First-principles data

Crystal  Case  Functional  Remark  Smallest of the three pseudocubic lattice parameters [Å]  Intermediate pseudocubic lattice constant [Å]  Longest pseudocubic lattice parameter [Å]
orthorhombic antipolar Hf0.75Zr0.25O2 (space group No. 61, Pbca) containing titanium on 6.25% of its cation sites  zero external stress, random alloy modelled by one Hf23Zr7Ti2O64 SQS  r2SCAN meta-GGA  not checked against measurements  4.996  5.056  5.222
P21/c Hf0.5Zr0.5O2 with 3.12% of the cations replaced by Zn and 3.12% by W  zero external stress, random alloy modelled by one Hf15Zr15ZnWO64 SQS  DFT-LDA  not checked against measurements  5.057  5.150  5.217
P42/nmc-phase Hf0.5Zr0.5O2 whose cation sites are 3.12% Sc and whose anion sites are 1.56% F  zero external stress, random alloy modelled by one Zr16Hf15ScO63F SQS  DFT (PBEsol)  not checked against measurements  5.058  5.058  5.173
P21/c HfO2 with 3.12% of the cations replaced by Mg and 6.25% by Ta  zero external stress, random alloy modelled by one Hf29Ta2MgO64 SQS  HSE06 hybrid DFT  not checked against measurements  5.113  5.160  5.295
antipolar orthorhombic (Pbca) HfO2 with Y on 6.25% of the cation sites and Ta on 6.25% of the cation sites  clamped to the polar phase's (001) plane at -2% biaxial strain, in its own lowest orientation, one quasi-random Hf28Y2Ta2O64 cell  DFT (PBEsol)  not checked against measurements  4.929  5.130  5.229
Be-doped antipolar orthorhombic Pbca ZrO2 with 3.12% Be on the cation sites and 1.56% charge-compensating O vacancies on the O sites  lattice-matched to the polar phase's (111) plane under +2% biaxial strain, own minimum-energy orientation, cation disorder from a single Zr31BeO63 SQS  r2SCAN meta-GGA  not checked against measurements  5.104  5.142  5.330
tetragonal (P42/nmc) HfO2 with Sc on 12.5% of the cation sites and W on 6.25% of the cation sites  stress-free, one quasi-random Hf26Sc4W2O64 cell  r2SCAN+rVV10  not checked against measurements; the tetragonal cell is distorted, and is tetragonal only on average  5.044  5.070  5.161
polar orthorhombic Hf0.5Zr0.5O2 (space group 29) with cation-site Al at 6.25% and compensating O vacancies on 1.56% of the O sublattice  lattice-matched to the polar phase's (001) plane under +1% biaxial strain, own minimum-energy orientation, cation disorder from a single Hf15Zr15Al2O63 SQS  DFT-LDA  not checked against measurements  4.950  5.027  5.230
antipolar Pbca-ZrO2 with 3.12% of the host cations replaced by silicon and 3.12% by cerium  zero external stress, random alloy modelled by one Zr30SiCeO64 SQS  r2SCAN+rVV10  not checked against measurements  5.035  5.096  5.251
Al/Nb co-substituted Pca2₁ HfO2 (Al on 6.25% of cation sites, Nb on 6.25% of cation sites)  lattice-matched to the polar phase's (001) plane under 0% biaxial strain, own minimum-energy orientation, cation disorder from a single Hf28Al2Nb2O64 SQS  r2SCAN meta-GGA  not checked against measurements  4.991  5.037  5.257
antipolar orthorhombic (Pbca) Hf0.75Zr0.25O2 with Al on 12.5% of the cation sites and compensating vacancies on 3.12% of the O sites  stress-free, one quasi-random Hf21Zr7Al4O62 cell  DFT-LDA  not checked against measurements  4.956  5.019  5.113
P21/c Hf0.5Zr0.5O2 with 6.25% of the cations replaced by Ca and 12.5% by Ta  zero external stress, random alloy modelled by one Hf13Zr13Ta4Ca2O64 SQS  DFT (PBEsol)  not checked against measurements  5.112  5.191  5.276